DFT results

We ran GGA-PBEsol on an ordered Hf0.5Ti0.5NbC2(010) slab (C2/m) (thickness t = 7.9 Å) and found that its work function φ is 3.8 eV.

When N substituting for O (site 2 of 3) in Ta2O5 (C2/m) (1 in 20) is calculated with GGA-PBEsol, the cell spin magnetic moment is 1 μB and the maximum spin magnetic moment on a single atom is 0.552 μB.

When Na2SeO (P4/mmm) is calculated with GGA-PBE, the heat of formation is -0.8 eV atom⁻¹.

We ran r²SCAN+rVV10 on a sheet of VPBr (P63mc) (2 layers) and found that its theoretical E_gap is 0.0 eV.